First-principles data

A sheet of Sb2Ge2S5 was studied in LDA, where its electron affinity equals 5.10 eV.
Within PBE, a sheet of GeS is found to have an electron affinity of 3.34 eV.
A 2D form of GeSc<sub>2</sub>Se<sub>2</sub>Te<sub>2</sub> was studied in r2SCAN (remark: doubtful), where its electron affinity equals 5.86 eV.
Within PBE, a 2D form of WSe<sub>2</sub> (using the WS<sub>2</sub> cell parameters) is found to have an electron affinity of 3.45 eV.
A 2D form of In<sub>4</sub>AlGaS<sub>6</sub> was studied in PBE (remark: doubtful), where its electron affinity equals 4.26 eV.
A 2D form of ordered GeS<sub>0.5</sub>Se<sub>0.5</sub> was studied in optB88-vdW, where its electron affinity equals 3.34 eV.
Within PBEsol, a 2D form of SnAsSe<sub>3</sub> (uniaxially strained in-plane by +2.4%, normal to a shortest lattice vector) is found to have an electron affinity of 4.55 eV.
A 2D form of GaS was studied in HSE06@PBE, where its electron affinity equals 3.50 eV.